First-principles data

Calculations on Al4P2AsSb (Pmm2) (at 1.5 GPa) with PBE yield a mean electron mass of 0.28 electron masses. Calculations on ordered SnS<sub>1.75</sub>Se<sub>0.25</sub> (R3m, No. 160) (+1% uniaxial strain along [0001]) with PBE yield a mean electron mass of 0.44 electron masses. Calculations on SrPbTi<sub>2</sub>O<sub>6</sub> (I4mm, No. 107) (on the lattice of BaSrTi2O6) with rev-vdW-DF2 (remark: doubtful) yield a mean electron mass of 0.68 electron masses. Calculations on BaPbAsBr (Pmm2, No. 25) with TPSS yield a mean electron mass of 0.68 electron masses. Calculations on Sr2AlSbO6 (Fm-3m) (at 20 GPa) with PBE+D4 yield a mean electron mass of 0.36 electron masses. Calculations on ordered Ga<sub>1.5</sub>Al<sub>0.5</sub>O<sub>3</sub> (Cm, No. 8) (+1% biaxial strain in the (100) plane) with GLLB-SC yield a mean electron mass of 0.32 electron masses. With LDA, we obtain for ordered In<sub>0.25</sub>Al<sub>0.75</sub>P<sub>0.5</sub>As<sub>0.5</sub> (Pm, No. 6) (+1.6% biaxial strain in the (001) plane) a mean electron mass of 0.12 electron masses. With PBEsol, we obtain for SnWO5 (Cm) a mean electron mass of 1.65 electron masses.